Calculations on Pd<sub>2</sub>VTiSi<sub>4</sub> (space group P4/mmm) with PBEsol yield a D(E) averaged from about 0.2 eV below to about 0.2 eV above E<sub>F</sub> of 0.598 states/eV per atom, a Hill shear modulus of 26.48 GPa, a modulus of elasticity (Hill average) of 75.58 GPa, an elastic stiffness coefficient c<sub>11</sub> of 186.4 GPa, an elastic stiffness coefficient c<sub>12</sub> of 163.4 GPa and an elastic stiffness coefficient c<sub>13</sub> of 164.4 GPa.
With PBEsol, we obtain for Zn<sub>2</sub>NiCo (space group P4/mmm) a D(E) averaged from about 0.2 eV below to about 0.2 eV above E<sub>F</sub> of 0.944 states/eV per atom, an average Fermi velocity of 2.783 10⁵ m/s, a spin polarisation in the vicinity of the Fermi level of -63.00 %, a Hill shear modulus of 55.02 GPa, a modulus of elasticity (Hill average) of 148.6 GPa and an elastic stiffness coefficient c<sub>11</sub> of 244.2 GPa.